Computed values

InGaAlP3 (Imm2), (010) surface, 4.0 Å film / optB88-vdW (remark: doubtful: it includes the strain energy of another functional's geometry) / surface energy σ: 0.8 J m⁻²
HfSnO4 (Cmmm), (010) surface, 13.8 Å film / DFT (PBE) / surface energy σ: 1.0 J m⁻²
(11-20) Cs2FI surface (R-3m), d_slab = 9.6 Å / DFT (PBE) / surface energy σ: 0.0 J m⁻²
Mo (Im-3m), (110) surface, 15.7 Å film / optB86b-vdW (remark: doubtful: it includes the strain energy of another functional's geometry) / surface energy σ: 3.2 J m⁻²; vs experiment: Mo (Im-3m): mean surface energy 1.96 J/m² (solid-vapor, at the melting point)
(100) tetragonal hafnium oxide surface, d_slab = 7.1 Å / DFT (PBEsol) / surface energy σ: 1.2 J m⁻²
(001) pseudobrookite-type magnesium dititanate surface, d_slab = 10.1 Å / SevenNet-l3i5 (machine-learned potential) / surface energy σ: 1.0 J m⁻²
(11-20) Hf2Zr2CN3 surface (P-3m1), d_slab = 7.9 Å / DFT-LDA (remark: doubtful: it includes the strain energy of another functional's geometry) / surface energy σ: 3.4 J m⁻²
(010) ZrSn2 surface (Fddd), d_slab = 7.3 Å / r2SCAN meta-GGA (remark: doubtful: it includes the strain energy of another functional's geometry) / surface energy σ: 1.1 J m⁻²